First-principles data

LiCaGdSe₃ (#12) by DFT (r2SCAN) -> Vzz(Li) -0.12 ×10²¹ V/m², EFG asymmetry parameter η at the Li site 0.50, Li quadrupolar coupling magnitude 0.116 MHz, highest nuclear quadrupole resonance frequency of lithium 0.061 MHz, Vzz(Ca) 1.15 ×10²¹ V/m², EFG asymmetry parameter η at the Ca site 0.93
Sc₂Zr₂Ir₃ (#166) by DFT (r2SCAN) -> mean atoms-in-molecules (AIM) charge on Sc 1.56 e, mean atoms-in-molecules (AIM) charge on Zr 1.71 e, mean atoms-in-molecules (AIM) charge on Ir -2.18 e